First-principles data

[r²SCAN on r²SCAN+rVV10 geometries] glassy Al2SiO5, reaction Al-O + H2O → Al-OH + H-O of one molecule with one Al-O bond, average of 3 typical bonds (remark: the same calculation in r2SCAN+rVV10 missed its lab check on reaction energies; a learned potential made the glass; the search is unsure in glasses with a metal; at some sites the attacked bond doesn't fully break): reaction energy relative to the gas-phase molecule and the pristine glass (negative = exothermic) = 0.70 eV
[a collision-limit estimate on PBE0-D3(BJ)] gas-phase reaction CuCp(C2H4) → CuCp + C2H4 (remark: not checked against measurements): upper-limit estimate of log10(k∞ / s⁻¹) at T = 200 °C = -2.8, upper-limit estimate of log10(k∞ / s⁻¹) at T = 300 °C = 0.6, upper-limit estimate of log10(k∞ / s⁻¹) at T = 400 °C = 3.1
[HSE06 hybrid DFT] non-defect Hf-O bond near the interface of a-InGa3Zn2O8 covered by a-HfO2, 3.0 Å into the amorphous HfO2 from interface 1, total charge 0, reaction: Hf-O + H2 → Hf-H + H-O (remark: one path at one site in one model; the reactants have a lower arrangement; not checked against measurements): forward activation energy = 0.41 eV
[transition-state theory on r²SCAN+rVV10] single W adatom on Ta(110) with Sn in a quarter of its top layer (remark: not checked against measurements; the added element's arrangement is assumed; the prefactor is assumed, and may be tenfold off): exchange frequency per pathway with a surface atom at 25 °C = 0.00011 s⁻¹, exchange frequency per pathway with a surface atom at 100 °C = 0.25 s⁻¹, exchange frequency per pathway with a surface atom at 250 °C = 1600 s⁻¹, exchange frequency per pathway with a surface atom at 400 °C = 210000 s⁻¹
[GGA-PBEsol] tungsten (110) surface with a quarter of its top-layer atoms replaced by bismuth (remark: the added element's arrangement is assumed): work function = 4.23 eV
[r2SCAN meta-GGA] non-crystalline InGaZnO4, Zn atom (bonded to 5 O at 1.96 to 2.38 Å), undefected host, quenched structure no. 6 (remark: such values missed their lab check; a learned potential made the glass): ⁶⁷Zn quadrupole coupling C_Q (eQV_zz/h) = -18.5 MHz, asymmetry parameter η of the electric field gradient tensor = 0.87
[r2SCAN meta-GGA] ZrO2 + 6.25 at.% Al (cation basis), orthorhombic Pbca, antipolar, with 1.56% of O sites empty to balance the dopant charge, εxx = εyy = -1% referred to the polar phase's (001) plane, this phase's own lowest-energy orientation, one SQS realization, Zr30Al2O63 (remark: not checked against measurements): minimum pseudocubic lattice parameter = 5.004 Å, intermediate pseudo-cubic cell parameter = 5.106 Å, largest pseudocubic lattice parameter = 5.223 Å
[GGA-PBEsol] c-BN, Mo incorporated on the B sublattice (MoB), defect charge +1, spin magnetic moment 2 μB (remark: from a small supercell, whose images affect the defect strongly): distance between Mo and its 4 nearest N neighbours = 1.85 Å, Mo–N bond-stretching force constant (4 nearest N neighbours) = 26.3 eV/Å²